Computed values

Compound & Theory & Remark & log₁₀ of the desorption rate coefficient in s⁻¹ at 200 °C & log₁₀ of the desorption rate coefficient in s⁻¹ at 300 °C & log₁₀ of the desorption rate coefficient in s⁻¹ at 400 °C \\
\hline
Mo(110) with adsorbed AlHCl$_2$ & detailed balance with unit sticking on RPBE//rev-vdW-DF2 & the same calculation in rev-vdW-DF2 missed its lab check on binding energies; some starts fell apart, so it may be short-lived & -0.4 & 2.5 & 4.5 \\